Calculated properties

reduced-density amorphous InGaZnO4 (ρ = 5.53 g cm⁻³), In atom (neighbours O at 2.16, 2.19, 2.21, 2.21, 2.23 and 2.32 Å; nearest metal Zn at 3.04 Å), defect-free quenched configuration #2 by HSE06 ΔSCF on r²SCAN geometries (remark: not checked against measurements; a learned potential made the glass) -> core-level In 3d binding-energy shift (relative to its element's mean in the defect-free film) 0.18 eV
H:Si(001)-2×1, band of the bend of H bonded to Ge and Si (the higher in wavenumber of 2 such; one mode per cell) at the reacting site after the step H* + H* → H2(g) (with both atoms from the first of two neighbouring top atoms that aren't dimerised (SiH-H and GeH-H); each site atom also has an outer H), A_cell = 2.4 nm² by r²SCAN+rVV10 (remark: not checked against measurements; this method's intensities are noisy on Si and Ge, and weak ones by twofold or more; the product may have lower forms) -> infrared intensity (per cell, field normal to the surface) 0.8 km/mol